Computed values

hexagonal NbS2Se2W (space group P-6m2, No. 187), on the lattice of WVS2Se2 by rVV10 (remark: without LO-TO splitting) → top zone-centre optical mode 399 cm^-1
monoclinic Ag3CuNi (space group Cm, No. 8), at 8 GPa by EAM (force field) → lowest zone-center optical phonon frequency (negative if imaginary) 113.4 cm^-1
cubic AlLu3 (space group Pm-3m, No. 221), on the lattice of La3Al by DFT-r2SCAN → near-Fermi-level density of states (DOS, window half-width ≈ 0.2 eV) 1.042 states/eV per atom, Fermi velocity averaged over the Fermi surface 3.728 10⁵ m/s
NiAl5 (space group P-3m1) by SCAN → near-Fermi-level density of states (DOS, window half-width ≈ 0.2 eV) 0.366 states/eV per atom
cubic AuCaSbSr (space group F-43m, No. 216) by BEEF-vdW → lowest zone-center optical phonon frequency (negative if imaginary) 49.07 cm^-1
cubic FeGeRuTi (space group F-43m, No. 216), +3% uniaxial strain along [001], other dimensions held by DFT-HSE06 → calculated Eg 1.28 eV
triclinic AsBi2InO16Ta4 (space group P1, No. 1) by N12 → calculated Eg 2.82 eV
monoclinic AsIn3P2 (space group Cm, No. 8) by PET-MAD-S 1.6+D3(BJ) (machine-learned potential) → formation enthalpy -0.36 eV per atom